Computed values

rev-vdW-DF2//r²SCAN+rVV10 gives the reaction N-SiH(NMe2)2* + H → N-SiH(NMe2)(NMeCH2)* + H2 (hydrogen abstraction by a radical; following N-H* + SiH(NMe2)3 → N-SiH(NMe2)2* + HNMe2; the grafted Si is bonded to one NH of the surface) on β-Si3N4(0001) with 6.0 NH2 and 6.0 NH per nm² (1.50 nm² cell) (remark: not checked against measurements) a reactant adsorption energy (negative if bound) of -0.17 eV, a reaction energy from separated reactants to separated products of -0.69 eV, a pre-desorption reaction energy, from separated reactants to adsorbed products of -0.72 eV and a desorption energy of the gaseous product of 0.04 eV.
HSE06-D3(BJ)//r²SCAN+rVV10 with a CCSD(T) cluster correction gives the etch step (*O)3Si(OH) + H2O(g) → (*O)2Si(OH)2 + *OH (H2O breaking the Si-O back bond, with a neighbouring group of the surface as the proton's relay) on amorphous SiO2 with 4.1 OH per nm² (at the Si that starts bonded to O at 1.59, O at 1.62, O at 1.64 and O at 1.65 Å, whose 1.65 Å bond breaks, 1.45 nm² cell) (remark: not checked against measurements; one patch of a glass that a learned potential made; one site of one small amorphous model; the surface is metastable, as it has a lower form) an E_ads of the reactant (negative if bound) of -0.63 eV and an E(product) − E(separated reactants) of -0.65 eV.
rev-vdW-DF2//r²SCAN+rVV10 predicts that the reaction GeH2(g) + H* → GeH3* (insertion in a surface bond) at a surface Ge atom on H-terminated Ge(001)-(2×1) (2.56 nm² supercell) (remark: not checked against measurements) has a reactant adsorption energy (negative if bound) of -0.98 eV and an energy of the product relative to the separated reactants of -2.13 eV.
RPBE//r²SCAN+rVV10 predicts that the reaction PH2C(CH3)3(g) → PHC(CH3)3* + H* (dissociative adsorption; PHC(CH3)3 goes to the Ga atom and H to the As atom) at a threefold atom at the trench's edge and the dimer atom that it bears (bare Ga and bare As) on clean GaAs(001)-β2(2×4) (2.55 nm² cell) (remark: not checked against measurements) has a reactant adsorption energy (negative if bound) of -0.29 eV and an energy of the product relative to the separated reactants of 0.37 eV.
RPBE//r²SCAN+rVV10 gives the reaction AlMe3 → AlMe2* + Me* (dissociative adsorption) on bare amorphous InGaZnO4 (1.16 nm² cell) (remark: not checked against measurements; one patch of a glass that a learned potential made) an E_ads before reaction (negative = bound) of -1.04 eV, an energy of reaction from isolated reactants to product of -1.60 eV and a reaction energy (from the separated reactants to the product, at the best site found) of -2.43 eV.
RPBE//r²SCAN+rVV10 predicts that the etch step F2(g) → F (on a further Si and a further Si) + F (on the site's own Si), with the surface's Si-Si parted (the first reaction of F2 near the Si-Si dimer bond of (*Si)2(*SiF)SiF; biaxially strained by +2%) on F-terminated Si(100)-(2×1) (one F per dimer atom) (cell area 1.23 nm²) (remark: not checked against measurements) has an E_ads of the reactant (negative if bound) of 0.09 eV and an E(product) − E(separated reactants) of -5.69 eV.
r²SCAN+rVV10 gives the etch step *Hf + *OH + HBr(g) → *Hf-Br + H2O(g) (HBr turning OH into H2O) on hydroxylated m-HfO2 (001) surface, bridging OH density 7.6 nm⁻² (1.06 nm² supercell) (remark: not checked against measurements) a reactant adsorption energy before reaction (negative means binding) of -0.40 eV and a reaction energy from the separated reactants to the separated products of 0.13 eV.
RPBE//r²SCAN+rVV10 predicts that the etch step CH3Cl(g) → CH3 (on 2 Cu) + Cl (on 2 Cu) (CH3Cl breaking its C-Cl bond) on clean Cu(110) (1.08 nm² supercell) (remark: not checked against measurements) has a reactant adsorption energy before reaction (negative means binding) of 0.19 eV and an E(product) − E(separated reactants) of -0.98 eV.
HSE06-D3(BJ)//r²SCAN+rVV10 predicts that the reaction O-H* + GaMe3 → O-GaMe2* + CH4 (first ligand exchange) on hydroxylated wurtzite ZnO(0001), OH_br density = 5.6 nm⁻² (br = bridging) (1.08 nm² supercell) (remark: not checked against measurements; a more strongly bound state lies off this path; the polar slab has an unscreened field) has a reactant adsorption energy (negative if bound) of -1.54 eV.
RPBE//r²SCAN+rVV10 gives the etch step Br2(g) → Br (on 1 Al) + Br (on 1 O) (Br2 breaking its Br-Br bond) on Al2O3(0001) (α phase, clean surface) (cell area 1.37 nm²) (remark: not checked against measurements) an E_ads of the reactant (negative if bound) of -0.28 eV and an E(product) − E(separated reactants) of 0.25 eV.
r²SCAN+rVV10 predicts that the reaction PH3(g) + H* → PH2* + H2(g) (exchange with a surface group; the two bonds swap partners) at a surface Sn atom next to Ge on H-terminated Ge(001)-(2×1) (2.56 nm² supercell) (remark: not checked against measurements) has a reactant adsorption energy (negative if bound) of -0.19 eV, a reaction energy from separated reactants to separated products of -0.43 eV, a pre-desorption reaction energy, from separated reactants to adsorbed products of -0.48 eV and a desorption energy of the gaseous product of 0.04 eV.
RPBE//r²SCAN+rVV10 predicts that the reaction SiH2Cl2(g) → SiHCl2* + H* (dissociative adsorption) at the two atoms of one dimer (bare Ge and bare Ge) on clean Si(001)-2×1 (2.36 nm² cell) (remark: not checked against measurements) has a reactant adsorption energy (negative if bound) of 0.08 eV and an energy of the product relative to the separated reactants of -0.90 eV.